| crystal | symmetry | functional | cell volume per atom [Å^3/atom] |
|---|---|---|---|
| rhombohedral HgPb4SSe4 | R3m | r2SCAN | 36.0 |